First-principles data

non-crystalline In–Ga–Zn oxide with [In]:[Ga]:[Zn] = 3:1:1, mean spectrum of 8 random O atoms, no defects, quench #6, broadening = 1 eV, energy calibrated to expt. ZnO peak by r2SCAN with half a core hole (remark: such values missed their lab check; a learned potential made the glass) -> photon energy at which the O K-edge absorption cross section first reaches 0.25 Mb 531.74 eV, O K-edge absorption centroid position in the 528–548 eV window 538.63 eV, O K-edge XAS peak position (1st of 2 peaks) 534.0 eV, O K-edge photoabsorption peak location (no. 2 of 2) 538.4 eV
non-crystalline In–Ga–Zn oxide with [In]:[Ga]:[Zn] = 2:2:1, O atom (neighbours Ga at 1.86 Å (which has 4 O), In at 2.10 Å (5 O), In at 2.13 Å (6 O)), no defects, quench #5, broadening = 1 eV, energy calibrated to expt. ZnO peak by r2SCAN with a full core hole (remark: such values missed their lab check; a learned potential made the glass) -> photon energy at which the O K-edge absorption cross section first reaches 0.25 Mb 531.73 eV, O K-edge absorption centroid position in the 528–548 eV window 538.74 eV, O K-edge XAS peak position (1st of 3 peaks) 534.7 eV, O K-edge photoabsorption peak location (no. 2 of 3) 538.0 eV, O K-edge XANES peak position (peak 3 of 3) 545.0 eV
amorphous In-Ga-Zn oxide (In:Ga:Zn = 3:2:1), O atom (neighbours Ga at 2.08 Å (which has 4 O), In at 2.09 Å (5 O), In at 2.14 Å (5 O), In at 2.50 Å (6 O); 2.47 Å from the defect) at an O vacancy (charge +2; the missing O was bonded to 1 In, 1 Ga and 1 Zn; nearest metals Ga at 2.2 Å, In at 2.5 Å, Zn at 2.6 Å, In at 3.1 Å and Ga at 3.5 Å), 1 eV broadening, energy scale calibrated to ZnO's measured peak by r2SCAN with a full core hole (remark: such values missed their lab check; a learned potential made the glass) -> photon energy at which the O K-edge absorption cross section first reaches 0.25 Mb 531.52 eV, O K-edge absorption centroid position in the 528–548 eV window 538.35 eV, O K-edge XAS peak position (1st of 4 peaks) 532.7 eV, O K-edge photoabsorption peak location (no. 2 of 4) 536.6 eV, O K-edge XANES peak position (peak 3 of 4) 538.8 eV, energy position of peak 4 of 4 in the O K-edge X-ray absorption near-edge structure 545.2 eV
amorphous Ga-Zn-O with Ga:Zn = 1:1, O atom (neighbours Ga at 1.85 Å (which has 4 O), Ga at 1.85 Å (4 O), Zn at 2.21 Å (4 O), Zn at 2.36 Å (5 O)), no defects, quench #4, broadening = 1 eV, energy calibrated to expt. ZnO peak by r2SCAN with a full core hole (remark: such values missed their lab check; a learned potential made the glass) -> photon energy at which the O K-edge absorption cross section first reaches 0.25 Mb 532.45 eV, O K-edge absorption centroid position in the 528–548 eV window 538.66 eV, O K-edge XAS peak position (1st of 6 peaks) 533.9 eV, O K-edge photoabsorption peak location (no. 2 of 6) 535.3 eV, O K-edge XANES peak position (peak 3 of 6) 536.9 eV, energy position of peak 4 of 6 in the O K-edge X-ray absorption near-edge structure 538.4 eV
non-crystalline In–Ga–Zn oxide with [In]:[Ga]:[Zn] = 1:2:1, O atom (neighbours Ga at 1.83 Å (which has 4 O), Zn at 1.97 Å (5 O), In at 2.05 Å (5 O); 3.6 Å from the defect) at an O vacancy (charge 0; the missing O was bonded to 2 Ga and 2 Zn; nearest metals Ga at 1.3 Å, Zn at 1.8 Å, Zn at 2.0 Å, Ga at 2.4 Å and Ga at 3.2 Å), convolved with a 1 eV broadening function, energies calibrated on the observed peak of ZnO by r2SCAN with half a core hole (remark: such values missed their lab check; a learned potential made the glass; includes a lasting rearrangement of the glass) -> photon energy at which the O K-edge absorption cross section first reaches 0.25 Mb 532.24 eV, O K-edge absorption centroid position in the 528–548 eV window 538.73 eV, O K-edge XAS peak position (1st of 2 peaks) 534.0 eV, O K-edge photoabsorption peak location (no. 2 of 2) 536.7 eV
amorphous In-Ga-O with In:Ga = 3:1, O atom (neighbours Ga at 1.91 Å (which has 4 O), In at 2.21 Å (6 O), In at 2.21 Å (5 O), In at 2.25 Å (5 O)), no defects, quench #8, broadening = 1 eV, energy calibrated to expt. ZnO peak by r2SCAN with half a core hole (remark: such values missed their lab check; a learned potential made the glass) -> photon energy at which the O K-edge absorption cross section first reaches 0.25 Mb 531.75 eV, O K-edge absorption centroid position in the 528–548 eV window 538.70 eV, O K-edge XAS peak position (1st of 2 peaks) 534.6 eV, O K-edge photoabsorption peak location (no. 2 of 2) 538.6 eV
amorphous In-Ga-Zn oxide (In:Ga:Zn = 2:1:3), hydroxyl's O at interstitial H (charge +1) by r2SCAN with a full core hole (remark: such values missed their lab check; a learned potential made the glass; some sites include a lasting rearrangement of the glass) -> 29-site average of the O K-shell photoabsorption threshold Eth (0.25 Mb crossing, 1 eV smearing, calibrated to the experimental ZnO peak position) 533.43 eV, minimum O K-edge absorption onset over 29 sites (cross-section threshold 0.25 Mb, 1 eV broadening, calibrated to the measured ZnO peak) 532.68 eV, highest O K-edge XAS onset energy among 29 sites (at a cross section of 0.25 Mb, broadened by 1 eV, aligned to the experimental ZnO peak) 534.24 eV, 1σ dispersion in the onset position of the oxygen K absorption edge over 29 sites 0.36 eV, O K-edge absorption onset averaged over the 8 sites bonded to 2 In and 1 Zn (0.25 Mb threshold, 1 eV broadening, calibrated to the measured ZnO peak) 533.23 eV, O K-edge onset for O bonded to 3 In (σ = 0.25 Mb, 1 eV broadening, calibrated to expt. ZnO peak, avg. of 3 sites) 533.27 eV
amorphous In-Ga-O with In:Ga = 2:1, O atom (neighbours Ga at 1.88 Å (which has 5 O), In at 2.07 Å (5 O), In at 2.22 Å (6 O); 3.53 Å from the defect) at an O vacancy (charge +2; the missing O was bonded to 2 In and 1 Ga; nearest metals Ga at 2.6 Å, In at 2.6 Å, In at 2.8 Å, In at 3.2 Å and In at 3.4 Å), convolved with a 1 eV broadening function, energies calibrated on the observed peak of ZnO by r2SCAN with a full core hole (remark: such values missed their lab check; a learned potential made the glass; includes a lasting rearrangement of the glass) -> photon energy at which the O K-edge absorption cross section first reaches 0.25 Mb 531.51 eV, O K-edge absorption centroid position in the 528–548 eV window 538.44 eV, O K-edge XAS peak position (1st of 4 peaks) 533.8 eV, O K-edge photoabsorption peak location (no. 2 of 4) 536.7 eV, O K-edge XANES peak position (peak 3 of 4) 539.0 eV, energy position of peak 4 of 4 in the O K-edge X-ray absorption near-edge structure 546.7 eV
amorphous Ga-Zn-O with Ga:Zn = 1:5, O atom (neighbours Ga at 1.80 Å (which has 3 O), Ga at 1.86 Å (4 O), Zn at 1.99 Å (4 O); 2.76 Å from the defect) at an O vacancy (charge +2; the missing O was bonded to 2 Ga and 1 Zn; nearest metals Ga at 2.1 Å, Zn at 2.6 Å, Zn at 3.0 Å, Ga at 3.3 Å and Zn at 3.4 Å), convolved with a 1 eV broadening function, energies calibrated on the observed peak of ZnO by LAK with a full core hole on r2SCAN geometries (remark: such values missed their lab check; a learned potential made the glass) -> photon energy at which the O K-edge absorption cross section first reaches 0.25 Mb 531.87 eV, O K-edge absorption centroid position in the 528–548 eV window 538.81 eV, O K-edge XAS peak position (1st of 3 peaks) 533.0 eV, O K-edge photoabsorption peak location (no. 2 of 3) 538.5 eV, O K-edge XANES peak position (peak 3 of 3) 542.0 eV
amorphous In-Zn-O with In:Zn = 5:1, O atom (neighbours In at 2.04 Å (which has 5 O), In at 2.12 Å (5 O), In at 2.27 Å (6 O), Zn at 2.35 Å (5 O); 2.58 Å from the defect) at an O vacancy (charge +2; the missing O was bonded to 3 In and 1 Zn; nearest metals Zn at 2.1 Å, In at 2.4 Å, In at 2.5 Å, In at 2.6 Å and In at 3.1 Å), convolved with a 1 eV broadening function, energies calibrated on the observed peak of ZnO by r2SCAN with half a core hole (remark: such values missed their lab check; a learned potential made the glass) -> photon energy at which the O K-edge absorption cross section first reaches 0.25 Mb 530.90 eV, O K-edge absorption centroid position in the 528–548 eV window 538.14 eV, O K-edge XAS peak position (1st of 3 peaks) 533.5 eV, O K-edge photoabsorption peak location (no. 2 of 3) 537.4 eV, O K-edge XANES peak position (peak 3 of 3) 541.2 eV
amorphous Ga-Zn-O with Ga:Zn = 1:2, O atom (neighbours Ga at 1.84 Å (which has 4 O), Ga at 1.88 Å (4 O), Zn at 1.95 Å (4 O)), no defects, quench #4, broadening = 1 eV, energy calibrated to expt. ZnO peak by r2SCAN with half a core hole (remark: such values missed their lab check; a learned potential made the glass) -> photon energy at which the O K-edge absorption cross section first reaches 0.25 Mb 532.78 eV, O K-edge absorption centroid position in the 528–548 eV window 538.96 eV, O K-edge XAS peak position (only peak) 536.6 eV
amorphous Ga-Zn-O with Ga:Zn = 2:1, O atom (neighbours Ga at 1.87 Å (which has 3 O), Ga at 1.88 Å (5 O), Ga at 1.98 Å (5 O); 3.06 Å from the defect) at an O vacancy (charge 0; the missing O was bonded to 3 Ga; nearest metals Ga at 1.4 Å, Ga at 1.6 Å, Ga at 2.0 Å, Zn at 3.4 Å and Ga at 3.5 Å), convolved with a 1 eV broadening function, energies calibrated on the observed peak of ZnO by r2SCAN with a full core hole (remark: such values missed their lab check; a learned potential made the glass) -> photon energy at which the O K-edge absorption cross section first reaches 0.25 Mb 531.91 eV, O K-edge absorption centroid position in the 528–548 eV window 539.09 eV, O K-edge XAS peak position (1st of 5 peaks) 533.8 eV, O K-edge photoabsorption peak location (no. 2 of 5) 536.5 eV, O K-edge XANES peak position (peak 3 of 5) 538.3 eV, energy position of peak 4 of 5 in the O K-edge X-ray absorption near-edge structure 540.7 eV